Computed values

[r2SCAN+rVV10] 2H-molybdenum diselenide, Sr dopant on a Mo site (remark: this charge state isn't settled): Q_Bader(Sr), q = -1 = 1.27 e, Q_Bader(Sr), q = -3 = 1.24 e
[DFT (r2SCAN)] HZO (P1̄), Sr dopant on a Hf site, chemically ordered alloy: Q_Bader(Sr), q = 0 = 1.58 e, Q_Bader(Sr), q = -2 = 1.57 e